Simulation summary

Crystal  Space group  Case  Functional  Remark  Result
As2AuBa2Cu  P-6m2  nickel on the copper site, sublattice concentration 1/4  r2SCAN+SOC  -  average DOS within approximately ±0.4 eV of the Fermi level 0.244 states/eV per atom
KSbSr  P63/mmc  -  r2SCAN+SOC  -  computed E_gap 0.9 eV
CNb2  P-3m1  -  MS0  -  average DOS within approximately ±0.4 eV of the Fermi level 0.422 states/eV per atom
GeSi  Pmmn  gallium on the silicon site, sublattice concentration 1/16  r2SCAN  -  ΔE_sub 0.3 eV
Al2As2GaP  Immm  -  PBEsol  -  lowest zone-center optical phonon frequency (negative if imaginary) 79.32 cm⁻¹
Br3ClOs  Cc  -  r2SCAN+rVV10  -  highest spin moment of any atom 1.178 μB
orthorhombic IrSi(010) surface  -  slab thickness = 9.7 Å  HSE06  -  computed E_gap 0.0 eV
Al4Fe3(100) surface  I4/mmm  slab thickness = 7.4 Å  PBEsol  -  mean nearest-neighbour distance 2.456 Å; film thickness t from the outermost nuclear positions 6.256 Å; minimum distance between any two atoms 2.367 Å
LaNi2Ag3  P6/mmm  Mn substituting for Ni, 1 in 12  PBEsol  -  average DOS within approximately ±0.4 eV of the Fermi level 0.548 states/eV per atom; electron spin polarization in an energy window around EF -10.13 %; net spin magnetisation per cell 4.024 μB; highest spin moment of any atom 3.734 μB
AlCo2Si2  P-3m1  molybdenum on the cobalt site, Mo doping level: 16.7%  optB88-vdW  -  average DOS within approximately ±0.4 eV of the Fermi level 0.520 states/eV per atom
GaNb  I41/amd  -  PBEsol  without LO-TO splitting  highest Γ-point phonon frequency 303 cm⁻¹
MoO8W2  Amm2  -  PBEsol  -  bulk elastic modulus 269 GPa
AgCd2Y  Imm2  -  r2SCAN  -  computed E_gap 0.0 eV
kesterite-type Cu2Se4SnZn  -  niobium on the copper site (site 1 of 2), sublattice concentration 1/10  PBEsol  doubtful: the moment doesn't fit the electron count, so bands are partly filled on this k-mesh  net spin magnetisation per cell 0.881 μB; highest spin moment of any atom 0.491 μB
NbW(001) surface  P4/nmm  slab thickness = 12.9 Å  r2SCAN+SOC  -  average DOS within approximately ±0.2 eV of the Fermi level 1.050 states/eV per atom
AlMgY(10-10) surface  P63/mmc  slab thickness = 4.4 Å  HSEsol  doubtful: it includes the strain energy of another functional's geometry  surface energy σ 1.5 J/m2